At the transition-state theory on optB88-vdW//r2SCAN+rVV10 (no better than guessing on published processes) level, the initial uptake of bis(ethylcyclopentadienyl)ruthenium after the inhibitor butanal (100 Pa; a layer with a one-molecule gap in each cell wherever it stays) on Co(0001) (bare) versus SiOCH, represented by methylated amorphous SiO$_{2}$ with 2.8 Si–CH$_{3}$ and 1.4 OH per nm² (partial pressure of the precursor: 10 Pa) (remark: r2SCAN+rVV10 missed its lab check on sticking probabilities; first steps on ideal surfaces, not a film's selectivity; one patch of a glass that a learned potential made; the limits are for a further step that takes 1 s or no time; the slab may have a lower form; this approach missed its lab check on selectivity; uptake on Co(0001) is rough; uptake on SiOCH may be too high) shows a lower estimate of log10 of the relative uptake rate, Co(0001) vs. SiOCH, at T = 150 °C of -1.6 and a log10(uptake rate on Co(0001) / uptake rate on SiOCH) at 150 °C, upper limit of 2.1.